compound  symmetry  system  theory  remark  specific surface energy [J/m²]
ReAu5Bi3Sb3As6  P-3  (01-12) surface  DFT (r2SCAN)  perhaps lowered by a distortion  0.46
NaSrScMoO6  Pc  (11-2) surface  DFT (r2SCAN)  -  1.23
MgAl2SnN4  Pmn21  (120) surface  DFT (r2SCAN)  -  2.07
TlLuF6  R-3, no. 148  (11-23) surface plane  DFT (r2SCAN)  -  0.50
Mg3Pd13Si2  P4/mmm, no. 123  (1 1 5) surface plane  DFT (PBEsol)  -  1.56
Na3SbS4  C2, no. 5  (0 1 0) surface plane  DFT-LDA  -  0.30
MgInSnAs3  Imm2, no. 44  (0 0 1) surface plane  r2SCAN+rVV10  may be polar  0.82
NaLiF2  P4/mmm  (001) surface  DFT (r2SCAN)  perhaps lowered by a distortion  0.37
SrCa2Te2I2  R-3m, no. 166  (0001) surface plane  DFT (r2SCAN)  -  0.02
Mg16Cd7Sb2Te23  P1  (001) surface  DFT (r2SCAN)  -  0.29
Ru2Nb3O10  Pna21, no. 33  (1 2 0) surface plane  DFT (r2SCAN)  -  1.47
Ti2Cu2O  P-3m1, no. 164  (01-11) surface plane  DFT (r2SCAN)  -  1.11
HfW2N4  Pbcn, no. 60  (0 0 1) surface plane  DFT (r2SCAN)  -  2.75
KLa3S2F6  P4mm  (110) surface  DFT (r2SCAN)  may be polar  1.64
Ir5Si4  P21/m, no. 11  (2 0 1) surface plane  DFT (r2SCAN)  -  1.85
MoPt2-type WPt2  -  (0 1 3) surface plane  DFT (r2SCAN)  -  2.53